{"compound": "Si(100)-(2×1), with one H on each dimer atom", "system": "band of the bend of CH bonded to two C and Ru (mixed with the C-C stretch of CH bonded to two C and Ru; skeletal bend at CH bonded to two C and Ru; the highest in wavenumber of 6 such; 2 modes per cell) at the reacting site after the step Si-H* + RuCp2 → Si-Ru(C5H5)* + CpH, 1.2 nm² cell", "method": "DFT-PBEsol", "remark": "not checked against measurements; the product may have lower forms; rough, from few k-points", "infrared band strength per cell, summed over the two in-plane axes [km/mol]": 48}
{"compound": "amorphous SiO2 with 4.1 Si-CH3 per nm²", "system": "band of the symmetric C-H stretch of CH3 bonded to Si (6 modes per cell), A_cell = 1.5 nm²", "method": "r2SCAN+rVV10", "remark": "not checked against measurements; one small patch, and a learned potential made the glass", "IR intensity per cell with the field normal to the surface [km/mol]": 7.3}
{"compound": "β-Si3N4(0001) with surface densities of 6.0 nm⁻² for OH and 6.0 nm⁻² for NH", "system": "band of the bend of NH bonded to two Si (mixed with the torsion of OH bonded to Si; bend of OH bonded to Si; the lower in wavenumber of 2 such; 9 modes per cell), A_cell = 1.5 nm²", "method": "r2SCAN+rVV10", "remark": "not checked against measurements", "IR intensity per cell with the field normal to the surface [km/mol]": 15}
{"compound": "OH-terminated wurtzite ZnO(0001) (5.6 bridging OH nm⁻²)", "system": "band of the rock of CH3 bonded to Si (mixed with the antisymmetric Si-C stretch of CH3 bonded to Si; the 2nd highest in wavenumber of 3 such; 2 modes per cell) at the reacting site after the step O-H* + SiMe3(NMe2) → O-SiMe3* + HNMe2, A_cell = 1.1 nm²", "method": "r2SCAN+rVV10", "remark": "not checked against measurements; the slab has an unscreened polarization field; the product may have lower forms", "IR intensity per cell with the field normal to the surface [km/mol]": 2.8}
{"compound": "H-terminated 4H-SiC(0001) (one H per surface Si atom)", "system": "band of the bend of SiH bonded to three C (8 modes per cell) at the reacting site after the step Si-H* + MoO2Cl2 → Si-MoO2Cl* + HCl, A_cell = 1.0 nm²", "method": "DFT-PBEsol", "remark": "not checked against measurements; the product may have lower forms; less sure, as it couples to atoms that were held; rough, from few k-points", "infrared band strength per cell, summed over the two in-plane axes [km/mol]": 2500}
{"compound": "hydroxylated monoclinic HfO2(-111), with 2.3 terminal OH and 2.3 bridging OH per nm²", "system": "band of the Hf-O stretch of O bonded to C and Hf (mixed with the antisymmetric Hf-O stretch of O bonded to C and two Hf; one mode per cell) at the reacting site after the step O-H* + Hf(OMe)4 → O-Hf(OMe)3* + MeOH, 1.3 nm² cell", "method": "DFT-PBEsol", "remark": "not checked against measurements; the product may have lower forms", "IR intensity per cell with the field normal to the surface [km/mol]": 0.2}
{"compound": "bare (0001) surface of α-Al2O3", "system": "band of the antisymmetric Al-O stretch of O bonded to three Al and Hf (mixed with the skeletal bend at Al bonded to six O; one mode per cell) at the reacting site after the step HfCl4 → HfCl3* + Cl*, A_cell = 1.4 nm²", "method": "DFT-PBEsol", "remark": "not checked against measurements; the product may have lower forms; rough, from few k-points", "infrared band strength per cell, summed over the two in-plane axes [km/mol]": 100}
{"compound": "Ge(100)-(2×1) surface made up of H–Ge–Ge–OH dimers with all OH groups on one side of the row", "system": "band of the torsion of OH bonded to Ge (the higher in wavenumber of 2 such; one mode per cell) at the reacting site after the step O-H* + SiMe3(NMe2) → O-SiMe3* + HNMe2, A_cell = 1.3 nm²", "method": "rev-vdW-DF2", "remark": "not checked against measurements; the product may have lower forms", "IR intensity per cell with the field normal to the surface [km/mol]": 0.9}